DFT results

Within HSE06 on r2SCAN geometries, an O atom (bonded to 3 Ga; 2.98 Å from the defect) at interstitial H (charge +1; as a hydroxyl; nearest metals Ga at 2.5 Å, Ga at 2.6 Å, Ga at 2.9 Å, Ga at 3.0 Å and Ga at 3.3 Å) in Ga2O3 with an amorphous structure (remark: such values missed their lab check; a learned potential made the glass) is found to have a quadrupole coupling C_Q of ¹⁷O of 5.38 MHz.